formula; system; method; remark; result
gas-phase FeBr(CO)2 fragmenting into Fe(CO)2 and atomic bromine; -; B2GP-PLYP-D3(BJ)//ωB97X-D3(BJ); "not checked against measurements; the double hybrid and the other functionals disagree; a ground state's spin is unsure; spin-contaminated"; bond dissociation energy at 0 K 2.96 eV
antiparallel bilayer of CdI2-type CaCl2 on InSe in AbbA BaC stacking; stacking order: bottom → top, anions: uppercase, in-plane lattices: strained to match; r2SCAN+rVV10; not checked against measurements; "valence band maximum relative to the vacuum above (at 0.22 of the way from Γ to K) -6.171 eV; share of the valence band maximum on layer 1 from the bottom 97 %; share of the valence band maximum on layer 2 from the bottom 3 %; conduction band minimum relative to the vacuum above (at Γ) -4.199 eV; share of the conduction band minimum on layer 1 from the bottom 98 %; share of the conduction band minimum on layer 2 from the bottom 2 %"
amorphous InGaZnO4 of low density (5.24 g/cm³); O atom (bonded to 2 In, 1 Ga and 1 Zn at 1.85 to 2.37 Å), defect-free, quenched sample 7; LAK on r2SCAN geometries; "such values missed their lab check; a learned potential made the glass"; quadrupole coupling C_Q of ¹⁷O 2.63 MHz
W-for-Ir substitution at the Σ5 (310)[001] symmetric tilt grain boundary in IrAl of CsCl type; area per solute atom of 0.85 nm²; GGA-PBEsol; not checked against measurements; segregation energy from a substitutional site in bulk IrAl (negative if bound) (most stable site) -0.47 eV